transition-state theory on optB88-vdW//r2SCAN+rVV10 run on amorphous HfO₂ surface with an OH density of 6.7 nm⁻², reaction O-H* + Y(MeCp)3 → O-Y(MeCp)2* + MeCpH (Y(MeCp)3 = tris(methylcyclopentadienyl)yttrium) at a full inhibitor layer of (dimethylamino)trimethylsilane (bound by SiMe3(NMe2) + H* → SiC3H9* + C2H7N; 2.5 per nm²), less one molecule per cell,, cell footprint 1.19 nm², gas pressure set to 10 Pa (remark: not checked against measurements; one patch of a glass that a learned potential made; with estimated vibrations) finished: Arrhenius parameter E_a for the rate constant from the adsorbed state at 250 °C = 1.09 eV, log10 of the rate constant from the adsorbed state in s⁻¹ at 250 °C = 0.2, log10 of the backward rate constant (s⁻¹) at 250 °C = 7.0, log10 γ (γ = reaction probability per collision) at 250 °C = -6.0
transition-state theory on r2SCAN+rVV10 run on bare TiN(100), reaction [C2H5S]* + Ru(EtCp)2 → EtCp* + [C2H5S]Ru(EtCp) (Ru(EtCp)2 = bis(ethylcyclopentadienyl)ruthenium) at a full inhibitor layer of diethyl sulfide (bound by Et2S → C2H5S* + C2H5*; 2.2 per nm²), 1.78 nm² cell, gas at 10 Pa (remark: not checked against measurements; an unconfirmed saddle; with estimated vibrations) finished: Arrhenius parameter E_a for the rate constant from the adsorbed state at 250 °C = 1.46 eV, log10 of the prefactor of the reaction from the adsorbed state in s⁻¹ at 250 °C = 13.5, log10 of the rate constant from the adsorbed state in s⁻¹ at 250 °C = -0.6, log10 of the backward rate constant (s⁻¹) at 250 °C = 12.4, log10 of the site-normalized forward reaction rate in s⁻¹ at 250 °C, treating the reaction as irreversible = -7.8